Relaxed structures from a DFT study of Rh on Al's site in Ga3AlP4 (P-43m)

They can include metastable forms and reference structures, such as a clean host or a free molecule. Learned potentials proposed many of the starting structures, and made any amorphous part.

A periodic cell (Al5Ga18P24Rh, charge +1, net moment 1 μB), relaxed in DD-RSH-CAM:
48
Lattice="-5.4595 -5.4595 5.4595 -5.4595 5.4595 5.4595 -5.4595 0 -10.9189" pbc="T T T"
Ga -8.244 0.051 -8.132
P -6.824 1.377 -6.8
Ga -8.196 -2.748 -5.5
Al -5.462 0.002 -5.434
Ga -8.185 2.764 -5.442
P -9.637 -4.181 -4.198
P -6.85 -1.38 -4.108
P -9.559 1.385 -4.106
P -4.073 1.357 -4.072
Ga -10.946 -2.76 -2.759
Ga -10.892 2.786 -2.757
Ga -8.193 0.004 -2.736
Ga -2.72 -0.035 -2.704
Ga -5.45 2.726 -2.72
P -6.851 -4.101 -1.392
P -9.558 -1.391 -1.395
P -4.129 -1.357 -1.358
P -14.965 -1.26 -1.381
P -12.257 1.391 -1.397
P -6.819 1.355 -1.357
P -9.559 4.117 -1.35
Ga -8.191 -2.735 -0.002
Al -10.904 0.003 -0.031
Al -5.476 -0.001 0.029
Ga -8.188 2.727 -0.002
P -6.82 4.12 1.349
P -12.25 -1.355 1.353
P -6.821 -1.395 1.395
P -1.414 -1.251 1.379
P -9.557 1.357 1.355
P -4.125 1.389 1.392
Ga -13.66 -0.038 2.701
Ga -8.187 0.003 2.734
Ga -10.93 2.724 2.716
Ga -5.486 2.783 2.75
Ga -5.435 -2.762 2.759
P -9.535 -1.375 4.106
P -4.118 -1.363 4.115
P -6.821 1.386 4.103
P -6.753 -4.179 4.205
Al -10.919 0.007 5.433
Ga -8.19 2.767 5.439
Ga -8.188 -2.743 5.495
Al -5.461 0.023 5.458
Rh -5.46 5.356 5.457
P -6.803 -1.361 6.802
P -9.554 1.379 6.803
Ga -8.135 0.048 8.129

A periodic cell (Al5Ga18P24Rh), relaxed in DD-RSH-CAM with forces of up to 0.18 eV/Å left:
48
Lattice="-5.4595 -5.4595 5.4595 -5.4595 5.4595 5.4595 -5.4595 0 -10.9189" pbc="T T T"
P -6.826 1.379 -6.801
Ga -8.229 -2.793 -5.474
Ga -8.185 2.803 -5.486
Al -5.462 0.005 -5.441
P -9.679 -4.255 -4.251
P -6.863 -1.377 -4.123
P -9.561 1.432 -4.113
P -4.073 1.36 -4.068
Ga -10.918 -2.809 -2.798
Ga -8.208 0.017 -2.751
Ga -10.938 2.829 -2.767
Ga -5.479 -2.724 -2.746
Ga -2.704 -0.012 -2.683
P -14.879 -1.193 -1.458
P -6.848 -4.1 -1.392
P -9.568 -1.395 -1.407
P -4.131 -1.352 -1.361
P -12.255 1.396 -1.404
P -6.822 1.356 -1.359
P -9.554 4.12 -1.357
Ga -8.191 -2.724 -0.002
Al -10.909 0.005 -0.037
Al -5.475 0 0.036
Ga -8.188 2.735 -0.001
P -6.815 -1.399 1.409
P -12.252 -1.35 1.357
P -9.556 1.357 1.357
P -4.132 1.395 1.399
P -6.824 4.123 1.356
P -1.497 -1.184 1.455
Ga -10.904 -2.722 2.742
Ga -13.677 -0.012 2.681
Ga -8.173 0.018 2.75
Ga -5.46 -2.808 2.796
Ga -5.443 2.828 2.763
Ga -2.853 0.043 2.852
P -9.519 -1.377 4.12
P -6.819 1.433 4.112
P -4.157 -1.384 4.158
P -6.709 -4.25 4.251
Al -10.915 0.008 5.44
Ga -8.154 -2.79 5.473
Al -5.46 0.048 5.458
Ga -8.192 2.808 5.483
Rh -5.462 5.176 5.453
P -6.759 -1.385 6.758
P -9.55 1.381 6.803
Ga -8.067 0.039 8.063

A periodic cell (Al5Ga18P24Rh, charge -1, net moment 3 μB), relaxed in DD-RSH-CAM:
48
Lattice="-5.4595 -5.4595 5.4595 -5.4595 5.4595 5.4595 -5.4595 0 -10.9189" pbc="T T T"
P -6.809 -1.348 -9.567
P -9.561 -1.354 -6.816
P -6.813 1.363 -6.835
Rh -10.921 -5.451 -5.455
Al -10.919 0.006 -5.458
Al -5.454 0.011 -5.473
Ga -8.198 2.741 -5.491
Ga -8.203 -2.729 -5.443
P -9.567 -4.1 -4.107
P -12.275 -1.354 -4.101
P -6.813 -1.343 -4.102
P -9.559 1.379 -4.1
Ga -10.9 -2.729 -2.744
Ga -5.459 -2.712 -2.723
Ga -13.658 -0.02 -2.716
Ga -8.193 0.013 -2.735
Ga -2.715 0.032 -2.72
Ga -10.947 2.74 -2.735
P -6.817 -4.087 -1.351
P -4.082 -1.356 -1.362
P -9.562 -1.339 -1.353
P -6.818 1.374 -1.365
P -9.555 4.103 -1.371
P -15.031 -1.343 -1.346
P -12.29 1.36 -1.349
Ga -8.188 -2.709 0
Al -10.929 0.011 0.013
Al -5.447 0.011 -0.01
Ga -8.188 2.745 0
P -9.559 -4.087 1.352
P -12.293 -1.356 1.363
P -6.814 -1.339 1.355
P -9.557 1.374 1.367
P -4.085 1.361 1.351
P -6.821 4.102 1.372
Ga -10.917 -2.712 2.724
Ga -5.475 -2.729 2.744
Ga -13.66 0.031 2.72
Ga -8.183 0.012 2.737
Ga -2.719 -0.02 2.718
Ga -5.427 2.741 2.737
P -6.807 -4.1 4.108
P -9.563 -1.343 4.104
P -6.816 1.38 4.101
Ga -8.171 -2.729 5.442
Al -10.923 0.01 5.475
Ga -8.179 2.739 5.49
P -9.563 1.362 6.837

A periodic cell (Al5Ga18P24Rh, charge -2, net moment 2 μB), relaxed in DD-RSH-CAM:
48
Lattice="-5.4595 -5.4595 5.4595 -5.4595 5.4595 5.4595 -5.4595 0 -10.9189" pbc="T T T"
P -6.808 1.358 -6.837
Al -5.452 0.009 -5.477
Ga -8.193 2.763 -5.524
Ga -8.236 -2.771 -5.418
P -9.632 -4.183 -4.184
P -6.823 -1.343 -4.112
P -9.569 1.413 -4.107
Ga -10.872 -2.778 -2.785
Ga -8.208 0.023 -2.752
Ga -5.466 -2.704 -2.725
Ga -2.691 0.056 -2.693
Ga -10.986 2.77 -2.742
P -6.825 -4.088 -1.359
P -4.086 -1.352 -1.367
P -14.945 -1.305 -1.423
P -9.57 -1.346 -1.367
P -6.823 1.372 -1.371
P -9.553 4.103 -1.378
P -12.288 1.359 -1.35
Ga -8.191 -2.701 -0.001
Al -10.931 0.007 0.007
Al -5.451 0.006 -0.007
Ga -8.191 2.748 -0.001
P -4.092 1.359 1.347
P -9.556 -4.088 1.358
P -12.295 -1.353 1.365
P -6.811 -1.347 1.366
P -1.434 -1.303 1.42
P -9.558 1.371 1.37
P -6.828 4.102 1.376
Ga -10.915 -2.704 2.723
Ga -13.689 0.055 2.69
Ga -5.395 2.769 2.738
Ga -5.507 -2.777 2.782
Ga -8.173 0.022 2.75
Ga -2.78 -0.026 2.774
P -4.141 -1.379 4.138
P -9.558 -1.344 4.111
P -6.812 1.413 4.106
P -6.746 -4.183 4.18
Ga -8.143 -2.771 5.413
Al -10.93 0.009 5.475
Al -5.461 0.017 5.459
Ga -8.188 2.763 5.521
Rh -5.459 5.268 5.457
P -6.779 -1.38 6.78
P -9.572 1.358 6.834
Ga -8.141 -0.025 8.142

A periodic cell (Al5Ga18P24Rh, charge -3, net moment 1 μB), relaxed in DD-RSH-CAM with forces of up to 0.10 eV/Å left:
48
Lattice="-5.4595 -5.4595 5.4595 -5.4595 5.4595 5.4595 -5.4595 0 -10.9189" pbc="T T T"
P -6.789 -1.257 -9.582
P -6.841 1.35 -6.862
Ga -8.218 2.79 -5.553
Al -5.474 0.019 -5.511
Ga -8.236 -2.801 -5.405
P -9.569 -4.21 -4.117
P -6.819 -1.334 -4.12
P -9.569 1.417 -4.119
Ga -10.858 -2.801 -2.785
Ga -8.207 0.034 -2.762
Ga -2.726 0.068 -2.756
Ga -11.004 2.78 -2.759
Ga -5.466 -2.688 -2.717
Ga -13.625 -0.088 -2.733
P -9.57 -1.328 -1.371
P -4.069 -1.344 -1.375
P -12.29 1.343 -1.358
P -6.815 1.384 -1.383
P -9.553 4.101 -1.382
P -6.785 -4.069 -1.309
P -15.041 -1.244 -1.335
Ga -8.185 -2.671 -0.003
Al -10.933 0.014 0.011
Al -5.439 0.018 -0.021
Ga -8.188 2.751 -0.006
P -9.588 -4.069 1.303
P -4.082 1.35 1.348
P -12.3 -1.348 1.363
P -6.8 -1.321 1.359
P -9.559 1.383 1.375
P -6.819 4.095 1.371
Ga -10.908 -2.69 2.707
Ga -2.747 -0.087 2.721
Ga -13.64 0.068 2.741
Ga -5.509 -2.797 2.764
Ga -8.165 0.035 2.752
Ga -5.364 2.787 2.756
P -6.798 -4.2 4.096
P -4.133 -1.407 4.129
P -9.554 -1.334 4.109
P -6.801 1.417 4.109
Ga -8.132 -2.798 5.39
Rh -5.465 -5.448 5.456
Al -10.9 0.017 5.502
Al -5.454 -0.003 5.453
Ga -8.152 2.791 5.539
P -6.776 -1.404 6.776
P -9.527 1.351 6.846

A periodic cell (Al5Ga18P24Rh, charge -4), relaxed in DD-RSH-CAM:
48
Lattice="-5.4595 -5.4595 5.4595 -5.4595 5.4595 5.4595 -5.4595 0 -10.9189" pbc="T T T"
P -6.812 1.322 -6.874
Ga -8.222 2.742 -5.572
Al -5.454 0.022 -5.495
Ga -8.254 -2.776 -5.386
P -9.626 -4.179 -4.159
P -6.805 -1.321 -4.102
P -9.574 1.388 -4.113
Ga -10.854 -2.779 -2.788
Ga -11.032 2.743 -2.758
Ga -5.461 -2.684 -2.702
Ga -13.689 -0.115 -2.674
Ga -8.204 0.036 -2.747
Ga -2.677 0.076 -2.698
P -4.059 -1.355 -1.352
P -9.573 -1.314 -1.352
P -6.809 1.385 -1.37
P -9.568 4.093 -1.386
P -6.816 -4.071 -1.326
P -12.324 1.33 -1.331
Ga -8.191 -2.667 0.002
Al -10.952 0.011 0.017
Al -5.432 0.012 -0.017
Ga -8.194 2.759 -0.002
P -9.567 -4.072 1.33
P -4.055 1.331 1.328
P -12.32 -1.357 1.351
P -6.808 -1.312 1.353
P -9.576 1.387 1.37
P -6.814 4.088 1.382
Ga -10.924 -2.687 2.703
Ga -2.689 -0.116 2.668
Ga -8.179 0.036 2.745
Ga -13.698 0.077 2.692
Ga -5.524 -2.78 2.785
Ga -5.349 2.74 2.754
P -4.115 -1.385 4.112
P -9.577 -1.323 4.1
P -6.808 1.388 4.112
P -6.749 -4.181 4.157
P -4.176 4.155 4.171
Ga -8.124 -2.775 5.38
Al -10.929 0.02 5.496
Al -5.46 -0.028 5.458
Rh -5.457 5.456 5.457
Ga -8.158 2.744 5.569
P -6.74 4.158 6.74
P -6.803 -1.387 6.803
P -9.568 1.323 6.871

A periodic cell (Al5Ga18P24Rh, net moment 2 μB), relaxed in DD-RSH-CAM:
48
Lattice="-5.4595 -5.4595 5.4595 -5.4595 5.4595 5.4595 -5.4595 0 -10.9189" pbc="T T T"
P -6.855 1.38 -6.81
Ga -8.212 -2.784 -5.462
Al -5.49 0.001 -5.467
Ga -8.211 2.791 -5.464
P -9.558 -4.206 -4.086
P -6.85 -1.377 -4.113
P -9.564 1.391 -4.11
P -4.119 1.366 -4.122
Ga -13.598 0.009 -2.775
Ga -2.768 -0.014 -2.771
Ga -10.915 2.789 -2.756
Ga -10.918 -2.779 -2.749
Ga -5.471 -2.727 -2.735
Ga -8.2 0.008 -2.745
P -9.564 -1.373 -1.384
P -4.116 -1.354 -1.369
P -12.261 1.38 -1.39
P -6.82 1.356 -1.367
P -9.556 4.107 -1.347
Ga -8.191 -2.721 -0.002
Al -10.913 0.006 -0.016
Al -5.468 0.001 0.014
Rh -0.003 0.001 0.001
Ga -8.189 2.722 -0.002
P -6.823 4.109 1.345
P -12.263 -1.352 1.365
P -6.817 -1.377 1.384
P -1.373 -1.241 1.372
P -9.557 1.358 1.366
P -4.122 1.378 1.384
Ga -5.462 -2.782 2.749
Ga -10.91 -2.726 2.732
Ga -8.18 0.007 2.743
Ga -5.461 2.789 2.75
Ga -13.611 -0.016 2.767
Ga -2.783 0.014 2.772
P -6.831 -4.204 4.092
P -9.534 -1.373 4.11
P -4.123 -1.393 4.121
P -12.263 1.367 4.12
P -6.814 1.392 4.106
Ga -8.173 -2.779 5.457
Al -10.891 0.005 5.466
Al -5.46 0.008 5.458
Ga -8.164 2.793 5.458
P -6.796 -1.392 6.795
P -9.522 1.383 6.81
P -9.548 -1.245 9.547

A periodic cell (Al5Ga18P24Rh, charge -2), relaxed in DD-RSH-CAM:
48
Lattice="-5.4595 -5.4595 5.4595 -5.4595 5.4595 5.4595 -5.4595 0 -10.9189" pbc="T T T"
P -6.82 -1.143 -9.552
P -6.879 1.384 -6.837
Al -5.511 0.013 -5.511
Ga -8.229 2.852 -5.529
Ga -8.234 -2.851 -5.424
P -9.515 -4.295 -4.066
P -6.848 -1.369 -4.132
P -9.569 1.438 -4.128
Ga -10.864 -2.847 -2.79
Ga -13.551 -0.053 -2.801
Ga -8.207 0.034 -2.776
Ga -2.789 0.026 -2.823
Ga -10.973 2.843 -2.783
Ga -5.465 -2.7 -2.73
P -9.564 -1.357 -1.405
P -4.096 -1.336 -1.379
P -12.25 1.373 -1.401
P -6.81 1.368 -1.384
P -9.548 4.109 -1.358
P -6.754 -4.067 -1.295
Ga -8.182 -2.679 -0.008
Al -10.907 0.016 -0.021
Al -5.452 0.015 0.007
Ga -8.181 2.734 -0.011
P -9.61 -4.069 1.279
P -6.815 4.11 1.339
P -6.795 -1.358 1.388
P -12.263 -1.337 1.362
P -9.548 1.37 1.369
P -4.111 1.375 1.386
Ga -10.895 -2.7 2.714
Ga -5.491 -2.85 2.768
Ga -2.808 -0.053 2.782
Ga -13.569 0.024 2.805
Ga -8.153 0.033 2.758
Ga -5.389 2.845 2.766
P -6.843 -4.294 4.048
P -9.512 -1.366 4.116
P -6.792 1.438 4.111
P -4.152 -1.439 4.15
Rh -5.45 -5.42 5.45
Ga -8.128 -2.85 5.402
Al -10.854 0.014 5.493
Al -5.452 0.009 5.452
Ga -8.127 2.855 5.511
P -6.751 -1.44 6.75
P -9.477 1.383 6.815
P -9.536 -1.145 9.536

A periodic cell (Al5Ga18P24Rh, charge -1, net moment 1 μB), relaxed in DD-RSH-CAM with forces of up to 0.18 eV/Å left:
48
Lattice="-5.4595 -5.4595 5.4595 -5.4595 5.4595 5.4595 -5.4595 0 -10.9189" pbc="T T T"
P -6.848 1.392 -6.809
Al -10.918 0.039 -5.458
Al -5.487 0.014 -5.464
Ga -8.2 2.833 -5.497
Ga -8.245 -2.818 -5.43
P -9.628 -4.276 -4.167
P -12.211 -1.409 -4.164
P -6.858 -1.369 -4.12
P -9.568 1.444 -4.113
Ga -10.883 -2.818 -2.787
Ga -13.522 0.017 -2.846
Ga -8.211 0.031 -2.758
Ga -10.953 2.836 -2.752
Ga -5.473 -2.707 -2.732
Ga -2.729 0.03 -2.732
P -14.902 -1.193 -1.465
P -9.567 -1.368 -1.395
P -4.113 -1.333 -1.371
P -12.258 1.394 -1.387
P -6.821 1.367 -1.365
P -6.808 -4.083 -1.347
P -9.55 4.126 -1.348
Ga -8.189 -2.702 0.001
Al -10.912 0.015 -0.02
Al -5.465 0.012 0.023
Ga -8.188 2.741 0.001
P -9.569 -4.084 1.349
P -6.825 4.127 1.35
P -6.81 -1.371 1.399
P -12.263 -1.332 1.373
P -9.554 1.368 1.369
P -4.12 1.392 1.388
P -1.47 -1.187 1.465
Ga -10.904 -2.707 2.734
Ga -13.647 0.03 2.733
Ga -5.491 -2.819 2.789
Ga -8.166 0.03 2.76
Ga -2.852 0.019 2.847
Ga -5.423 2.834 2.751
P -9.521 -1.368 4.122
P -6.808 1.443 4.115
P -6.752 -4.275 4.171
P -4.164 -1.408 4.165
Ga -8.132 -2.816 5.429
Al -10.889 0.018 5.467
Ga -8.172 2.835 5.498
Rh -5.457 5.199 5.458
P -9.525 1.393 6.813
